First-principles data

Formula  Symmetry  Theory  Remark  Lowest optical phonon frequency at Γ (imaginary shown as negative) [1/cm]
Mg3SrSiN4  Cm  PET-OMat-S (machine-learned potential)  -  115.9
Co2Pd2Fe  I4mm  r2SCAN  doubtful: it relaxed to a cell whose proportions differ from the given one's by over 8%  105.5
GaLiSe2  Ibam  PET-OMat-S+D3(BJ) (machine-learned potential)  -  84.57
Ti3Te4  P63/m  LDA  -  62.20
Sn2Ag5Cu  Pm  PET-OMat-S (machine-learned potential)  -  52.19
NiRhRu4  P3m1  PET-OMat-S (machine-learned potential)  -  76.81
Ta3MoCo2Cu2  P4mm  HSE06  -  76.17
HgGa2S2Se2  P1  SevenNet-l3i5 (machine-learned potential)  -  46.07